First-principles data

At the PBE level, FeCoPdAu (space group #47) shows an average DOS within approximately ±0.2 eV of the Fermi level of 0.831 states/eV per atom, an average Fermi velocity of 3.157 10⁵ m/s, a spin polarization around the Fermi energy of -67.93 % and a largest on-site spin moment of 3.029 μB.

According to rSCAN, CuIn (space group #166) has an average DOS within approximately ±0.2 eV of the Fermi level of 0.348 states/eV per atom and an average Fermi velocity of 12.55 10⁵ m/s.

According to PBEsol, CuCoSe2 (space group #156) (remark: not the ground state) has an average DOS within approximately ±0.2 eV of the Fermi level of 0.905 states/eV per atom, an average Fermi velocity of 3.348 10⁵ m/s, a spin polarization around the Fermi energy of 15.01 % and a largest on-site spin moment of 1.036 μB.

At the r2SCAN+rVV10 level, GaBNSb (space group #160) shows an average DOS within approximately ±0.2 eV of the Fermi level of 0.122 states/eV per atom.

According to vdW-DF-C09, a two-dimensional crystal of NbPtS4 (remark: doubtful: the average over energy may be far from the value at the Fermi level itself, and can even change the other way) has an average DOS within approximately ±0.2 eV of the Fermi level of 0.590 states/eV per atom.

According to LDA, TiTaRuAl (space group Pmmm) has an average DOS within approximately ±0.2 eV of the Fermi level of 0.867 states/eV per atom and an average Fermi velocity of 3.865 10⁵ m/s.

At the PBE level, PdAg7 (space group #25) shows an average DOS within approximately ±0.2 eV of the Fermi level of 0.290 states/eV per atom.

At the r2SCAN+rVV10 level, Sr2TiNbO6 (space group #87) (under biaxial strain of +3% in the (001) plane, other dimensions fixed) shows an average DOS within approximately ±0.2 eV of the Fermi level of 0.229 states/eV per atom.

At the PW91 level, IrMnO4 (space group Cmmm) (remark: not the ground state) shows an average DOS within approximately ±0.2 eV of the Fermi level of 0.513 states/eV per atom, a spin polarization around the Fermi energy of 25.64 % and a largest on-site spin moment of 2.326 μB.

According to LAK, Zr4WC5 (space group R-3m) has an average DOS within approximately ±0.2 eV of the Fermi level of 0.200 states/eV per atom.

At the revTPSS level, ordered GaP0.5Sb0.5 (space group #160) (-3% equibiaxial strain in (0001)) shows an average DOS within approximately ±0.2 eV of the Fermi level of 0.052 states/eV per atom, a strain-induced change in total energy of 19.53 meV per atom and an average in-plane normal stress (+ tensile, − compressive) of -4.462 GPa.

At the WC level, RuNi (space group P4/mmm) shows an average DOS within approximately ±0.2 eV of the Fermi level of 1.377 states/eV per atom and an average Fermi velocity of 3.699 10⁵ m/s.

According to PBEsol, MnCuCd2 (space group #123) (+1.2% equibiaxial strain in (001)) has an average DOS within approximately ±0.2 eV of the Fermi level of 0.638 states/eV per atom, a spin polarization around the Fermi energy of -52.96 % and a largest on-site spin moment of 3.811 μB.

At the LDA level, TiCu (space group #38) (-1% [100] uniaxial strain) shows an average DOS within approximately ±0.2 eV of the Fermi level of 0.955 states/eV per atom, a strain-induced change in total energy of 0.581 meV per atom and a uniaxial stress (tension positive) of -1.297 GPa.

According to LAK, LuZrNbAl (space group #25) has an average DOS within approximately ±0.2 eV of the Fermi level of 1.199 states/eV per atom and an average Fermi velocity of 2.722 10⁵ m/s.

According to LDA (VWN), Fe2PtPd (space group #65) (pressure: 2 GPa) has an average DOS within approximately ±0.2 eV of the Fermi level of 0.673 states/eV per atom, an average Fermi velocity of 4.194 10⁵ m/s, a spin polarization around the Fermi energy of -41.07 % and a largest on-site spin moment of 2.822 μB.